Calculated properties

| crystal | space group | case | theory | shortest Ge–Al bond length, q = +1 [Å] | displacement of Ge from the lattice site in charge state +1 [Å] | shortest Ge–Al bond length, q = 0 [Å] | displacement of Ge from the lattice site in charge state 0 [Å] | shortest Ge–Al bond length, q = -1 [Å] | displacement of Ge from the lattice site in charge state -1 [Å] |
|---|---|---|---|---|---|---|---|---|---|
| InAl3P4 | P-43m | Ge replacing P, alloy with an ordered atomic arrangement | DD-RSH-CAM | 2.47 | 0.27 | 2.45 | 0.11 | 2.42 | 0.04 |